formula & symmetry & functional & remark & result \\
\hline
AgS₂ & Cc & r²SCAN & - & theoretical least direct gap 1.86 eV \\
YbPb & P4/mmm & r²SCAN & - & interband ε2 (0.5 eV) 49; interband ε2 (0.75 eV) 82; interband ε2 (1 eV) 40; interband ε2 (1.25 eV) 21; interband ε2 (1.5 eV) 17; interband ε2 (2 eV) 11 \\
La₉Sn₃N₂ & P-3m1 & r²SCAN & metallic, and in good metals electrons carry most of the heat & bulk over shear modulus 2.51; longitudinal sound speed 3.49 km/s; transverse sound speed 1.78 km/s; mean sound speed 1.99 km/s; Debye temperature 194 K; minimum lattice thermal conductivity 0.42 W/(m K) \\
Li₂Ac₃Tl₄ & C2/m & r²SCAN & - & states at the Fermi level 0.45 per eV per atom \\
CaCoTeO₅ & C2/c & r2SCAN+U shifted to the HSE06 gap & - & refractive index at 589 nm (at 9° from c) 1.91; refractive index at 589 nm (nearly perpendicular to the bc plane) 1.95; refractive index at 589 nm (along b) 1.97 \\
Li2Np3PuS6 & C2/m & r²SCAN & - & net moment 1.53 μB/atom \\
AgSn₂GeTe₄ & P2/m & r2SCAN+rVV10 & - & energy of formation -0.17 eV/atom \\
Ni5Pt7 & P-1 & r²SCAN & - & states at Fermi level with spin-orbit coupling 1.00 per eV per atom; cohesive energy with spin-orbit coupling 4.98 eV/atom \\
CuZn₃InS₅ & P1 & r2SCAN + spin-orbit coupling & - & valence spin splitting 0.00 meV; conduction spin splitting 0.00 meV \\
B2 cobalt monosilicide & - & r²SCAN & - & theoretical band gap 0.00 eV \\
Y₂MnScS₆ & P2₁/c & r²SCAN & - & field gradient Vzz (Sc) -3.81 ×10²¹ V/m²; field gradient's asymmetry (Sc) 0.79; quadrupole coupling size (Sc) 20.3 MHz; highest NQR line (Sc) 4.05 MHz \\
Tl2In2CrCl6 & C2/m & r2SCAN+U+rVV10 & - & distance to the next valence band of its spin 0.41 eV \\